DFT results

formula  space group  case  theory  defect magnetic moment μ in the q = +1 state [μB]  defect magnetic moment μ in the q = 0 state [μB]  defect magnetic moment μ in the q = -1 state [μB]  defect magnetic moment μ in the q = -3 state [μB]
HfO2  Pca21  Ta on Hf's site next to Zr on Hf's site  HSE  0  1  2  0